Calculated properties

BaIr (R3̄m, rhombohedral)
functional: BLYP
density of states within about 0.2 eV of the Fermi energy: 1.429 states/eV per atom
Fermi velocity averaged over the Fermi surface: 2.606 10⁵ m/s

MnFe₃PtNi (Pmm2, orthorhombic), 2.5 GPa
functional: LDA
remark: doubtful
net magnetization: 0.8 μB/atom

cubic yttrium oxide (Ia3̄, cubic)
functional: r2SCAN
lattice parameter a: 10.61 angstrom
volumetric mass density: 5.021 g/cm^3
average distance from each atom to its closest neighbor: 2.251 angstrom
closest interatomic contact involving yttrium: 2.248 angstrom
experiment: a = 10.62 Å (D5_3 (bixbyite type), diffraction), density 5061 kg/m³ (single crystal, 300 K)

MgGe₂O₅ (P1̄, triclinic)
functional: PBEsol
volume: 10 A^3/atom

CsBe₄Sb₃ (P4/mmm, tetragonal)
functional: r2SCAN
volume: 24 A^3/atom

Ga3In4As4Sb3 (R3m)
functional: optPBE-vdW
theoretical Eg: 0.0 eV

CuGeBiSe (R3m)
functional: MACE-MPA-0 (machine-learned potential)
min. optical phonon freq. at Γ (imag. as negative): 35.80 cm-1

TlGaF6 (R-3), +3% biaxial strain in the (0001) plane
functional: r2SCAN
remark: doubtful
reciprocal of the direction-averaged inverse hole effective mass: 2.852 m_0